Simulation summary

r2SCAN run on Zr5Sn3 in P63/mcm finished: net spin moment = 0.00 Bohr magnetons per atom
r2SCAN run on CrRh18Zn10B8 in P4/mbm finished: net spin moment = 0.00 Bohr magnetons per atom
r²SCAN+rVV10 run on Sc4O4Te3 in Amm2 finished: net spin moment = 0.00 Bohr magnetons per atom
r²SCAN0 run on Zn8ScTi7F48 in R-3 (remark: the magnetic order is undecided) finished: net spin moment = 0.02 Bohr magnetons per atom
r2SCAN run on Cu3PO4 in P-3m1 finished: net spin moment = 0.00 Bohr magnetons per atom
r²SCAN+rVV10 run on Sm2TlTe in Cmcm (remark: 4f moments left out) finished: net spin moment = 0.00 Bohr magnetons per atom
r2SCAN run on Dy4RuTe in Pnma (remark: 4f moments left out) finished: net spin moment = 0.00 Bohr magnetons per atom
HSEsol run on CuCd2GaTe4 in I-42m finished: net spin moment = 0.00 Bohr magnetons per atom